{"compound": "ferroelectric orthorhombic hafnium dioxide", "system": "O vacancy next to a Si-on-Hf substitution, charge +1, spin 1/2, on the O site with 4 Hf at a mean 2.18 Å, about C1 symmetry, nucleus: O with 4 Hf at 2.12 to 2.23 Å, 2.21 Å from the atom with the most spin", "method": "HSE06", "remark": "the electron may be partly the host's own", "a_iso(¹⁷O) [MHz]": -13.4, "anisotropic ¹⁷O hyperfine coupling constant b (A∥ = a + 2b) [MHz]": -3.92, "¹⁷O quadrupolar coupling constant C_Q [MHz]": -1.35, "EFG asymmetry parameter η": 0.38, "net unpaired spin inside the atomic Voronoi polyhedron [electrons]": 0.060, "s-orbital spin population in the atom's PAW sphere [electrons]": 0.001}